First-principles data

1. Mg₃CdS₄ [Pm3̄m, cubic], V(S)× defect (next to 6 Mg), 32-atom supercell, referenced to the pure elements: PET-OMat-S+D3(BJ) (machine-learned potential) ΔE_f 5.0 eV
2. TiNbCN [P4/mmm, tetragonal], V(N)× defect, 32-atom supercell, referenced to the pure elements: DFT (PBE) (remark: doubtful: it includes the strain energy of another functional's geometry) ΔE_f 2.4 eV
3. InGa₂Al₃N₆ [P3m1, trigonal], Hᵢ× defect, 36-atom supercell, referenced to the pure elements: RPBE+D3 (remark: doubtful: it includes the strain energy of another functional's geometry) ΔE_f 2.1 eV
4. wurtzite AlP, Al(P)× defect, Al-rich environment, 36 atoms per supercell: AM05 (remark: doubtful: it includes the strain energy of another functional's geometry) ΔE_f 3.4 eV
5. In2Ga4As5Sb [P3m1], neutral In vacancy (next to 4 As), 36-atom cell, from the pure elements: r2SCAN meta-GGA (remark: doubtful) ΔE_f 2.8 eV
6. In₂SbAs [P4̄m2, tetragonal], Sb(As)× defect, 32-atom supercell, referenced to the pure elements: DFT (PBE) ΔE_f 0.2 eV
7. SnSi4C5 [I-4], neutral Sn-on-Si antisite, 30-atom cell, from the pure elements: r2SCAN meta-GGA (remark: doubtful: it includes the strain energy of another functional's geometry) ΔE_f 2.9 eV
8. HfTaC₂ [R3̄m, rhombohedral], V(Ta)× defect, 28-atom supercell, referenced to the pure elements: MACE-MPA-0 (machine-learned potential) ΔE_f 5.8 eV